Computed values

The band of the Si-H stretch of SiH bonded to three Si (one mode per cell) at the reacting site before the step H* + H* → H2(g) (at neighbouring atoms of two dimers in one row (Si-H and Ge-H)) on otherwise pristine 2×1-reconstructed silicon (001) surface (2.4 nm² supercell) was studied in PBEsol, where its mean length of the stretching bonds equals 1.506 Å.

The band of the N-H stretch of weakly hydrogen-bonded NH bonded to two Si (one mode per cell) at the reacting site after the step N-H* + SiH2I2 → N-SiH2I* + HI on (0001) surface of β-Si<sub>3</sub>N<sub>4</sub> bearing 6.0 NH<sub>2</sub> and 6.0 NH per square nanometer (1.5 nm² supercell) was studied in r²SCAN+rVV10 (remark: the product may have lower forms), where its mean length of the stretching bonds equals 1.016 Å, its Cartesian force constant between the bond's two atoms (along the bond) equals 39.9 eV/Å² and its hydrogen-bond length from H to N equals 2.48 Å.